Simulation summary

Formula	Symmetry	Theory	Remark	Transverse speed of sound in a polycrystal [km/s]	Elastic Debye temperature [K]
beta-RbSiH$_{3}$	-	DFT (PBEsol)	-	1.829	234.5
ordered Ga$_{0.5}$Al$_{0.5}$Sb	R3m	PET-OMAD-S (machine-learned potential)	-	2.379	256.7
Ga3BP4	P-4m2	DFT (PBEsol)	-	3.961	501.2
Al$_{6}$Os$_{2}$FeTi$_{2}$Hf	Imm2	DFT (PBEsol)	-	2.598	358.3
Ga$_{2}$Zn$_{3}$Pd$_{3}$Ba$_{3}$Si	Cm	PET-OMAD-S (machine-learned potential)	-	1.745	203.3
Na2Al2OSe3	C2	DFT (PBEsol)	-	2.027	242.1
BaSr4N2S2	C2/m	SevenNet-0+D3(BJ) (machine-learned potential)	-	2.187	246.3
Ga$_{2}$BaS$_{2}$Se$_{2}$	Cccm	DFT (PBEsol)	-	2.024	224.3
ScSbSe3	P21/m	DFT (PBEsol)	-	1.682	187.1
Pt$_{2}$Mn$_{3}$	P4/mmm	DFT (PBEsol)	not the ground state; doubtful	2.384	332.3
ordered BaAl$_{0.5}$Ga$_{1.5}$Se$_{4}$	Pm	PET-OMat-S (machine-learned potential)	-	1.759	186.8
SrRa$_{2}$SeS$_{2}$	C2/c	DFT (PBEsol)	-	2.060	212.1
ordered CaCuSb$_{0.5}$As$_{0.5}$	Imma	SevenNet-l3i5 (machine-learned potential)	-	1.942	232.2
Zn2CdC3N6	C2/m	PET-OMat-S (machine-learned potential)	-	2.599	381.9
ordered Cs$_{0.5}$K$_{0.5}$CdAs$_{0.25}$P$_{0.75}$	Cm	DFT (PBEsol)	-	2.116	225.1
AgPtZn$_{2}$	Pmmm	r2SCAN meta-GGA	-	1.831	249.7
ordered LiScS$_{0.5}$Te$_{1.5}$	C2	DFT (PBEsol)	-	1.295	140.9
MgCdSeS	Pc	PET-OMat-S+D3(BJ) (machine-learned potential)	-	1.888	217.9
Sn3SiS8	P-4	PET-OMAD-S (machine-learned potential)	-	1.885	209.9
Co2NiZnN	P4/mmm	DFT (PBEsol)	-	3.219	497.9
ZrSrGe$_{2}$O$_{7}$	C2	DFT (PBEsol)	-	3.171	439.8
NiWTe	P3m1	rVV10	doubtful	1.442	184.6
ordered ScAl$_{0.75}$In$_{0.25}$O$_{3}$	P$\bar{1}$	DFT (PBEsol)	-	4.511	697.1
HfMg$_{2}$S$_{3}$O	Cm	DFT (PBEsol)	-	2.329	279.0
Bi2AlO4F	C2/m	DFT (PBEsol)	-	1.894	258.9
GaAl$_{2}$Ni$_{3}$Fe$_{3}$Ta$_{3}$	Imm2	SevenNet-0 (machine-learned potential)	-	1.375	197.6
Ag$_{2}$Cu$_{2}$Rh	C2/m	MACE-MPA-0 (machine-learned potential)	-	1.763	240.6
ordered Ag$_{2}$HgSiTe$_{2.5}$Se$_{1.5}$	P1	r2SCAN meta-GGA	-	1.276	138.3
Zn$_{2}$Sb$_{2}$O$_{7}$	C2/c	DFT (PBEsol)	-	2.069	284.9
WNb$_{5}$	C2/m	DFT (PBEsol)	-	1.809	237.1
ordered Zr$_{0.25}$Ti$_{0.75}$S$_{2}$	P1	DFT (PBEsol)	-	3.246	412.1
ordered GaAs$_{0.2}$Sb$_{0.8}$	I$\bar{4}$m2	r2SCAN meta-GGA	-	2.558	279.6